When cobalt tellurite in Pnma is calculated with r2SCAN+U+rVV10, the magnetic moment is 0.00 μ_B/atom. When Fr2BeOsC6N6 in Fm-3m is calculated with r2SCAN+rVV10, the V/N is 16.5 Å^3/atom. When PdCdK2F6 in P4/mmm is calculated with DFT (r2SCAN), the magnetic moment is 0.00 μ_B/atom. We ran DFT (PBE) on Ir4Ru3Fe in Cmmm and found that its largest site-resolved magnetic moment is 2.46 Bohr magnetons, its volume magnetization μ_0M is 0.00 T, its absolute spin polarisation at the Fermi level is 0.0 % and its magnetic energy difference ΔE = E_other − E_FM (lowest-energy other order) is -105 meV per magnetic atom.